DFT results

crystal, symmetry, system, functional, remark, result
Nd₂Ni₂S, R3̄m, -, DFT-r2SCAN, -, volume 21 Å³/atom
ZrRu2, P63/mmc, -, DFT-r2SCAN, -, energy of formation -0.4 eV/atom
AsBeIZn, Pna2₁, -, r2SCAN+rVV10, -, shear modulus 22 GPa; Young's modulus 54 GPa
(0001)-oriented As₂NiO₆ surface, P3̄1m, slab: large, the study of adsorption in HSE06+D4 (starting from r2SCAN's structures), -, adsorption energy of OH by HSE06+D4 1.42 eV
Ca₆MnO₈, Fm3̄m, -, DFT-HSE06, the magnetic order is undecided, largest atomic moment 2.76 μB; magnetisation 0.00 T; lead of parallel spins over the best other order -1 meV per magnetic atom
Y2Ga3Al3(BO3)8, P1, -, DFT-HSE06, -, volume 9 Å³/atom
(110)-oriented BKO₅Te surface, Pna2₁, -, DFT-r2SCAN, may be polar, surface energy 0.9 J/m2
ordered Ba₀.₅Sr₀.₅Hf₀.₂₅Zr₀.₇₅O₃, Pm, oxygen vacancy (V_{O}), "r2SCAN, against HSE06's band edges", -, O vacancy's donor level below the conduction-band bottom 0.64 eV
ScTi3C3N, P4/nmm, -, DFT-r2SCAN, -, net moment 0.0 μB/atom
ordered Mg₀.₅Zn₀.₅F₂, Cmcm, -, DFT-HSE06, -, calculated band gap 7.2 eV
SrAl2C2, Fddd, (101) surface, DFT-r2SCAN, -, surface energy 1.1 J/m2
Mg3Pt6Ga2Sb, I4/mmm, -, DFT-r2SCAN, -, density 12.60 g/cm³; energy above competing phases 56 meV/atom; cohesive energy 4.69 eV/atom; states at Fermi level 0.26 per eV per atom